First-principles data

formula & case & method & length of the Si–Si bond to the leaving group [Å] & magnitude of the imaginary frequency ν‡ [1/cm] \\
\hline
third transition state in the aqueous cleavage of the Si-Si bond of Si(OH)3-Si(OH)3 (a cluster model of silicon) by HF & 3 further explicit waters, etchant at 1 mol/L, associative path; at this point: 2 H transfers & B3LYP-D4/C-PCM & 4.355 & 943 \\